DFT results

Task: estimate the HSE06 result for the (Mn_Ga + V_Ga) complex in GaN (charge 0, spin 5/2, about Cs symmetry, nucleus: Ga with 4 N at 1.92 to 1.95 Å, 5.54 Å from the atom with the most spin, mean of 2 alike) (remark: may be spin-contaminated).
Answer: ⁶⁹Ga quadrupolar coupling constant CQ 11.4 MHz, asymmetry parameter η 0.22, atomic spin population (Voronoi partitioning) -0.005 electrons, integrated s spin density inside the atomic PAW sphere -0.006 electrons, Np↑ − Np↓ in the atom's PAW sphere -0.011 electrons and d-projected spin magnetization within the atom's PAW sphere 0.009 electrons